Computed values

| Crystal | Symmetry | Functional | Result |
|---|---|---|---|
| MnCr2SnO6 | R3 | MACE-MPA-0 (machine-learned potential) | lowest q = 0 optical phonon frequency ν<sub>opt</sub> (minus sign if imaginary) 145.4 cm^-1 |
| InSbTe4 | C2/m | HISS+SOC | calculated energy band gap 0.00 eV |
| ZnSn<sub>2</sub>CdO<sub>4</sub> | Pm, #6 | MACE-MPA-0 (machine-learned potential) | enthalpy of formation -1.33 eV/atom |
| SnMgO<sub>3</sub> | P2<sub>1</sub>/m, #11 | HSE06+D3(BJ) | cell volume per atom 13.3 Å^3/atom |